Task: estimate the DFT-r2SCAN result for Ba2Pd3In5 (Ibam).
Answer: formation energy per atom -0.63 eV per atom

Q: What does DFT-r2SCAN give for Mn15Ni16Zn (Fm-3m)?
A: The formation energy per atom is -0.29 eV per atom.

Task: estimate the DFT-r2SCAN result for Zr2PTe (R3m).
Answer: formation energy per atom -1.30 eV per atom

Q: What does DFT-PBEsol give for Ti6ZnSn (P-6m2)?
A: The formation energy per atom is -0.22 eV per atom.

Task: estimate the DFT-r2SCAN result for Sr4GeN4 (P21/c).
Answer: formation energy per atom -0.79 eV per atom

Q: What does r2SCAN+D4 give for Sc2TeI2 (R-3m)?
A: The formation energy per atom is -1.32 eV per atom.

Q: What does DFT-r2SCAN give for Mg3RuO6 (R-3)?
A: The formation energy per atom is -2.12 eV per atom.

Task: estimate the DFT-r2SCAN result for BaGdCl5 (C2/c).
Answer: formation energy per atom -2.76 eV per atom